DFT results

With PBE, we obtain for rhombohedral ordered Ta0.5Nb0.5Fe2In (R-3m) (+2.4% biaxial strain in (0001), no Poisson relaxation) (remark: doubtful) a density of states within about 0.2 eV of the Fermi energy of 0.226 states/eV per atom.